Task: estimate the DFT-PBE result for the marcasite-type copper diselenide(100) surface (12.5 Å thick layer).
Answer: near-Fermi-level density of states (DOS, window half-width ≈ 0.2 eV) 0.461 states/eV per atom

Q: What does DFT-PBEsol give for TiZrCN [#160]?
A: The near-Fermi-level density of states (DOS, window half-width ≈ 0.4 eV) is 0.292 states/eV per atom.

Q: What does DFT (LDA) give for a neutral O vacancy (next to 1 Cu and 3 Zn) in CuZnO2 [P3m1] (36-atom cell)?
A: The near-Fermi-level density of states (DOS, window half-width ≈ 0.4 eV) is 0.521 states/eV per atom.

Q: What does DFT-PBEsol give for a neutral O vacancy (next to 2 Ga) in SrLaGaO4 [I4mm] (35-atom cell)?
A: The average outward movement of the atoms coordinating the defect site is -0.220 Å and the greatest distance moved by any host atom is 0.221 Å.

Task: estimate the DFT-PBE result for B2 RuAl [Pm-3m].
Answer: near-Fermi-level density of states (DOS, window half-width ≈ 0.2 eV) 0.775 states/eV per atom and mean Fermi speed 5.665 10⁵ m/s

Q: What does HSE06@PBE give for substitutional N on the O site (site 1 of 4) in HfSi3O8 [#5] (site fraction 1/16)?
A: The calculated maximum gap around the Fermi energy is 3.106 eV, the calculated HOMO-LUMO gap is 2.534 eV, the total spin magnetic moment of the cell is 1 μB and the largest atomic spin magnetic moment is 0.273 μB.

Q: What does DFT (LDA) give for 1T-titanium diselenide?
A: The near-Fermi-level density of states (DOS, window half-width ≈ 0.4 eV) is 0.342 states/eV per atom.

Task: estimate the DFT-PBEsol result for the Ni2GeSi(010) surface [#26] (5.6 Å thick layer).
Answer: mean distance to the closest neighbouring atom 2.262 Å, vertical distance between the film's topmost and bottommost nuclei 4.089 Å and shortest interatomic distance d_min 2.224 Å

Task: estimate the DFT-PBE result for the In2NSb(11-20) surface [#160] (5.8 Å thick layer).
Answer: near-Fermi-level density of states (DOS, window half-width ≈ 0.2 eV) 0.222 states/eV per atom

Q: What does DFT-PBE give for the Ni3Cd2Sn2(110) surface [#12] (3.9 Å thick layer)?
A: The electron work function is 4.25 eV.

Task: estimate the DFT-PBE result for Ga5Sb2P2As [#1].
Answer: conduction-band effective mass 0.03 m₀

Experimentally, PbTe (Fm-3m) has an ionisation energy of 5 eV (sum of gap and electron affinity).
Task: estimate the DFT-PBEsol result for the rock-salt lead telluride(110) surface (4.6 Å thick layer).
Answer: ionization potential (IP) 4.69 eV

In experiments on Ge (Fd-3m), the vacancy formation energy is 2 eV (quenching).
Task: estimate the AM05 result for a neutral Ge vacancy in hexagonal-diamond Ge [P63/mmc] (under +1.2% of biaxial strain in the (0001) plane, 36-atom cell, from the pure elements) (remark: doubtful: it includes the strain energy of another functional's geometry).
Answer: formation energy 2.24 eV

Task: estimate the DFT-PBEsol result for substitutional vanadium on the Sn site in Sc2ZnSnO6 [#146] (site fraction 1/4).
Answer: lattice parameter a 5.276 Å, lattice parameter c 14.19 Å, average bond length at the dopant site (6 nearest neighbors) 1.955 Å and relative change in volume per atom -1.478 %

Q: What does DFT-PBEsol give for K2PdBrCl3 [#38]?
A: The volume is 29.5 Å³ per atom.

Task: estimate the PET-MAD-S 1.6 (machine-learned potential) result for Zn2SnSiN4 [Pc].
Answer: volume 11.8 Å³ per atom

Q: What does EAM (force field) give for PdPb4 [#68]?
A: The volume is 28.9 Å³ per atom.

Task: estimate the RPBE result for TaNbS4 [#10].
Answer: near-Fermi-level density of states (DOS, window half-width ≈ 0.2 eV) 0.508 states/eV per atom

Q: What does DFT-PBEsol give for Si5C3Sn2 [#44]?
A: The near-Fermi-level density of states (DOS, window half-width ≈ 0.4 eV) is 0.302 states/eV per atom.

Q: What does PET-OMat-S (machine-learned potential) give for a neutral P vacancy defect (site 1 of 7) in GaAl6P7 [#8] (42-atom supercell, referenced to the pure elements)?
A: The formation energy is 3.80 eV.

Task: estimate the revPBE result for Nb4SiCN2 [#139] (remark: doubtful: the cell and its end members may not have kept one structure).
Answer: energy relative to the composition-weighted average of Nb2CN and Nb2SiN in their P4/mmm forms 103.3 meV atom⁻¹

Task: estimate the DFT-PBEsol result for Ag2GaAlS4 [I-4].
Answer: calculated maximum gap around the Fermi energy 1.373 eV and calculated HOMO-LUMO gap 1.373 eV

Q: What does DFT-PBEsol give for Rh2Co2NiPtAl6 [#44] (remark: doubtful)?
A: The cell parameter along the b axis is 5.897 Å and the lattice parameter c is 12.42 Å.

Q: What does HSEsol give for 2H-WTe2 [P63/mmc]?
A: The calculated min. direct gap is 1.457 eV.

Q: What does HSE06+D3(BJ) give for Hf2MoWO10 [#6]?
A: The calculated VBM–CBM gap is 1.64 eV.

Q: What does optB88-vdW give for Mg2HgZnO4 [#47] (+1% biaxial strain in the (100) plane)?
A: The near-Fermi-level density of states (DOS, window half-width ≈ 0.4 eV) is 0.083 states/eV per atom.

Task: estimate the DFT-PBEsol result for the Ta2BP(11-20) surface [#166] (10.0 Å thick layer).
Answer: electron work function 4.50 eV

Task: estimate the Stillinger-Weber (force field) result for a sheet of Mo3WS4Se4 (remark: doubtful: the cell and its end members may not have kept one structure).
Answer: mixing enthalpy ΔH_mix with respect to WSSe and MoSSe in the same 2D structure 0.047 meV atom⁻¹

Q: What does HSE06@PBE give for InBN2 [#115]?
A: The calculated VBM–CBM gap is 1.94 eV.

Q: What does PW91 give for the HfZrC2(110) surface [#123] (11.6 Å thick layer) (remark: doubtful: it includes the strain energy of another functional's geometry)?
A: The surface energy γ is 1.63 J m⁻².

Q: What does DFT-PBE give for the MnCo2Pd(110) surface [#99] (5.8 Å thick layer)?
A: The surface energy γ is 1.87 J m⁻².

Q: What does PET-MAD-S 1.6 (machine-learned potential) give for the (001) face of cassiterite (tin dioxide) (4.9 Å thick layer)?
A: The surface energy γ is 2.28 J m⁻².